First-principles data

According to hybrid DFT (HSE06), Al on Si's site next to interstitial Co in diamond cubic Si [Fd-3m] (charge 0, spin 1, about C3v symmetry, nucleus: Si with 4 Si at 2.35 to 2.36 Å, 4.58 Å from the atom with the most spin, mean of 3 alike) (remark: the isotropic part lacks core polarization) has an isotropic hyperfine constant a(²⁹Si) of -4.21 MHz and a b(²⁹Si) (A∥ = a + 2b) of -0.53 MHz.
At the r2SCAN on HSE06 geometries level, a pair made of an interstitial hydrogen atom and an interstitial oxygen atom in zincblende Si0.5Ge0.5 [F-43m, No. 216] (an ordered alloy, charge 0, spin 1/2, about Cs symmetry, nucleus: Si with 4 Ge at 2.40 Å, 6.0 Å from the atom with the most spin, mean of 2 alike) (remark: this charge is never the stable one; the isotropic part lacks core polarization) shows an isotropic hyperfine constant a(²⁹Si) of -15.5 MHz and a b(²⁹Si) (A∥ = a + 2b) of -2.19 MHz.
At the PBEsol on HSE06 geometries level, a pair made of an oxygen substitutional on carbon and an oxygen substitutional on carbon in 4H-SiC [P6_3mc, No. 186] (4H polytype, charge +1, spin 1/2, on the hexagonal site of C and the hexagonal site of C, about C1 symmetry, nucleus: Si with 4 C at 1.87 to 1.88 Å, 3.01 Å from the atom with the most spin) (remark: this charge is never the stable one; the isotropic part lacks core polarization) shows an isotropic hyperfine constant a(²⁹Si) of -32.4 MHz and a b(²⁹Si) (A∥ = a + 2b) of -3.28 MHz.
At the PBEsol on HSE06 geometries level, vanadium (V, which isn't a vacancy) on Si's site in alpha-quartz SiO2 [P3221] (charge -1, spin 1, about C2 symmetry, nucleus: Si with 4 O at 1.58 to 1.63 Å, 3.16 Å from the atom with the most spin, mean of 2 alike, the higher in isotropic coupling's size of 2 such) (remark: the isotropic part lacks core polarization) shows an isotropic hyperfine constant a(²⁹Si) of -9.26 MHz and a b(²⁹Si) (A∥ = a + 2b) of -0.78 MHz.